magnesium scandium sulfide (Fd-3m), anion: S by DFT (r2SCAN) -> hydrolysis energy (forming H2S) -0.64 eV per H₂O